First-principles data

compound  space group  system  functional  remark  result
SiC  F-43m  O on Si's site at the coherent twin boundary on (111), a rotation twin, charge 0  HSE06 on r2SCAN geometries  not checked against measurements; the reference site may not be converged  segregation energy at the site closest to the fault plane (negative = bound) -0.003 eV
Ti(NH3)Cp2 adsorbed on N/Ti-terminated TiN(100)  -  -  rev-vdW-DF2  this method missed its lab check  formation energy referenced to solid Ti and gas-phase CH4, NH3 and H2 8.94 eV
low-k organosilicate glass (SiCOH) with a 1:1 CH3:Si ratio (Si22C22O33H66 supercell)  -  one He atom, diffusion bottleneck in a single cell, its center 1.73 Å from the closest atom of the guest-free glass, closest contact d(He–H) = 2.23 Å  PBE0-D3(BJ) on r2SCAN+rVV10 geometries  not checked against measurements; the glass is a bond-switching model  permeation barrier (highest point on the lowest-barrier path through the glass, relative to the free gas) 0.04 eV; overall diffusion barrier along the optimal minimum-energy path (MEP) through the glass, referenced to the lowest-energy site 0.08 eV
an isolated pair of neutral Ru and Lu atoms  -  lowest electronic state found, relative to the separate atoms  scalar-relativistic Hartree-Fock  not checked against measurements  interatomic potential at 0.8 Å 600.6 eV; interatomic potential at 0.9 Å 352.8 eV; interatomic potential at 1 Å 210.1 eV; interatomic potential at 1.1 Å 127.2 eV; interatomic potential at 1.2 Å 77.77 eV; interatomic potential at 1.3 Å 47.69 eV
amorphous InGaZnO4 with a low mass density of 5.53 g cm⁻³  -  O atom (bonded to 4 In; 3.25 Å from the defect) at an O vacancy (charge 0; the missing O was bonded to 2 In and 2 Zn; nearest metals In at 1.6 Å, In at 1.9 Å, Zn at 2.4 Å, Zn at 3.1 Å and Ga at 3.6 Å)  DFT-r2SCAN  such values missed their lab check; a learned potential made the glass  NQCC C_Q for ¹⁷O -1.10 MHz; electric-field-gradient (EFG) asymmetry η 0.87
copper dialuminide (CuAl2)  I4/mcm  In_Al center  DFT-r2SCAN  not checked against measurements  formation energy relative to the most stable In site in the extreme Cu-rich limit, where a native defect has zero formation energy 0.00 eV; formation energy relative to the most stable In site in the extreme Al-rich limit, where a native defect has zero formation energy 0.00 eV; ΔEf relative to the most stable In site (midpoint chemical potentials) 0.00 eV
an adatom of Sb on free-standing monolayer PdSe2 (pentagonal)  -  -  DFT-HSE06  not checked against measurements  binding energy of the free neutral atom to the sheet (positive if bound) 1.42 eV
vapor-phase ligand metathesis of InF3 with AlI3 giving InF2I and AlFI2  -  -  CCSD(T)//ωB97X-D3(BJ)  not checked against measurements  ΔH of reaction at 298 K -131.1 kJ mol⁻¹
Rh(211) with adsorbed CH4  -  -  r2SCAN+rVV10//rev-vdW-DF2  the same calculation in rev-vdW-DF2 missed its lab check; the slab's lower magnetic state isn't used  adsorption energy E_ads (negative = bound) -0.36 eV
gas-phase dissociation GaMe3(NH3)⁻ (in loosely held pieces) → GaMe2(NH3)⁻ (as loosely held pieces) + CH3  -  -  ωB97M-V//ωB97X-D3(BJ)  not checked against measurements; the ion is at best metastable; a dipole-bound anion wouldn't show in this basis  fragmentation energy at 0 K 2.01 eV
dissociation of adsorbed SiHCl3 into adsorbed SiHCl2 and adsorbed Cl on the Ru/Si-terminated (110) surface of CsCl-type RuSi  -  -  RPBE//rev-vdW-DF2  it probably has a faster way to split; DFT didn't follow the whole path; the reactant is unbound in this method, so this means little  reaction barrier measured from the adsorbed reactant 0.96 eV
the aqueous cleavage of the Si-C bond of SiF3-CH3 (a cluster model of a low-k organosilicate) by HF  -  4 further explicit waters, etchant at 1 mol/L, associative path  ωB97M-V/SMD//B3LYP-D4  this method missed its lab check  in vacuo electronic energy contribution to the free energy of activation at 25 °C 111.2 kJ mol⁻¹; implicit solvation term in ΔG‡ (25 °C) -25.0 kJ mol⁻¹; zero-point energy contribution to the Gibbs free energy of activation at 25 °C 1.5 kJ mol⁻¹; thermal enthalpy term in the activation free energy at 25 °C 0.4 kJ mol⁻¹; entropy term (-TΔS) of the free energy barrier at 25 °C 52.4 kJ mol⁻¹
isolated F⁰–Al⁰ atom pair  -  lowest state found, head-on (180° c.m. scattering), c.m. energies  scalar-relativistic PBE0  not checked against measurements  closest-approach distance at 1000 eV 0.3225 Å; closest-approach distance at 3000 eV 0.1917 Å
two-layer SnS2 with antiparallel alignment and atomic planes ordered AbC AcB from bottom to top  -  biaxial strain of +4%, stacking sequence read from the bottom up, capital letters denote anions  optB86b-vdW  not checked against measurements  valence band edge Ev relative to the vacuum above the top surface -6.826 eV; CBM vs. vacuum (top surface) -5.639 eV
O vacancy occupied by two H in amorphous In-Ga-Zn oxide with In:Ga:Zn = 2:3:1  -  per-site values, averaged  HISS + transition-state theory with r2SCAN prefactors  a learned potential made the glass; not checked against measurements; in r2SCAN it would probably ionise first at some sites; a larger cell would probably lower r2SCAN's barrier at some sites  log10 of the lowest-barrier hop rate per second, two H on metals → H2, charge 0, 100 °C -8.4; log10 of the lowest-barrier hop rate per second, two H on metals → H2, charge 0, 250 °C -2.2; log10 of the lowest-barrier hop rate per second, two H on metals → H2, charge 0, 400 °C 1.4
hydroxylated monoclinic HfO2(-111), with 2.3 terminal OH, 2.3 bridging OH and 2.3 H2O per nm²  -  etch step *Hf + *OH + HF(g) + H2O(g) → *Hf-F + H2O(g) + H2O(g) (HF turning OH into H2O, with H2O as the proton's relay), 1.31 nm² cell  HSE06-D3(BJ)//r2SCAN+rVV10  not checked against measurements  E_ads of both molecules together before reaction (negative if bound) -1.66 eV; net reaction energy including product desorption, relative to the separated reactants -0.30 eV; reaction energy from the separated reactants to the separated products, at the best site found -0.45 eV; energy of the adsorbed product state with respect to the separated reactants -2.12 eV
a-Ta2O5 with a surface OH coverage of 4.7 per nm²  -  reaction O-H* + Mo(NtBu)2(NMe2)2 → O-Mo(NtBu)(NHtBu)(NMe2)2* (Mo(NtBu)2(NMe2)2 = bis(tert-butylimido)bis(dimethylamido)molybdenum), 1.27 nm² surface unit cell  HSE06-D3(BJ)//r2SCAN+rVV10  r2SCAN+rVV10 missed its lab check on barriers; crowded by its periodic images; one patch of a glass that a learned potential made; the slab has a lower form  ETS − E(separated reactants) -1.36 eV
magnesium oxide (MgO)  -  Se_O center, best-case growth conditions for incorporation, μ_Se = -0.04 eV and μ_O = -3.04 eV with the elemental standard states as zero  r2SCAN with HSE06 band edges  not checked against measurements  defect formation energy at the valence band maximum (q = +2) 2.62 eV; defect formation energy at the valence band maximum (q = +1) 3.27 eV; defect formation energy at the valence band maximum (q = 0) 4.57 eV; ΔHf (EF = E_VBM + Eg/2) 4.57 eV
gaseous MoO2Cl(NH2)  -  name: amidochlorodioxomolybdenum  binary-encounter-Bethe (BEB) theory on Hartree-Fock orbitals with an ωB97M-V threshold  not checked against measurements; Hartree-Fock's electronic state may differ from DFT's  peak electron-impact total ionization cross section (TICS) 11.2 Å²; electron energy E_max at peak ionization cross section 88 eV
gas-phase reaction Cr(CO)5(thf) → Cr(CO)5 + THF  -  thf: tetrahydrofuran  a collision-limit estimate on r2SCAN-D4//PBE0-D3(BJ)  not checked against measurements  log₁₀ of the upper-bound high-pressure-limit rate coefficient in s⁻¹ at 200 °C 7.2; log₁₀ of the upper-bound high-pressure-limit rate coefficient in s⁻¹ at 300 °C 9.2; log₁₀ of the upper-bound high-pressure-limit rate coefficient in s⁻¹ at 400 °C 10.6
HF on Si(100)-(2×1) with each dimer atom capped by a single H  -  molecular adsorption, coverage 0.85 nm⁻²  HSE06-D3//r2SCAN+rVV10  not checked against measurements  adsorption energy (negative if bound) -0.18 eV
bare tetragonal W2N(001), of the β-Mo2N type  -  -  r2SCAN on r2SCAN+rVV10 geometries  the surface is metastable, as it has a lower form  WF 3.8 eV
otherwise clean, siloxane-terminated (0001) surface of α-quartz SiO2 at an adsorbed HCl coverage of 1.4 nm⁻²  -  removal of one surface atom as H2O(g), surface unit cell of 1.44 nm²  r2SCAN+rVV10  not checked against measurements; a rebuilt layer, which a real surface needn't reach; an upper bound  ΔE_removal at the most favorable site found, with any ligands drawn from the surface 4.97 eV
gaseous CH3CHF  -  name: 1-fluoroethyl radical  B2GP-PLYP-D3(BJ)//ωB97X-D3(BJ)  not checked against measurements  vertical ionization potential 8.55 eV; negative-ion vertical detachment energy 0.78 eV